DFT results

Compound; Symmetry; Case; Method; Remark; Result
Sc4RhCo2Hg; R-3m; +2.4% biaxial strain in the (0001) plane, other dimensions held; r2SCAN; doubtful; "strain energy Es 14.05 meV per atom; half-trace of the in-plane stress tensor (compression negative) 5.114 GPa"
C1 Te2; P42/mnm; -; GLLB-SC; doubtful; hole effective mass (harmonic mean over directions) 0.788 m_0